1. Nb4VN5 (P-6m2), -2% biaxial strain in the (0001) plane: PBEsol density of states within about 0.2 eV of the Fermi level 0.123 states/eV per atom, energy relative to the unstrained cell 20.65 meV/atom, mean in-plane stress, positive in tension -16.38 GPa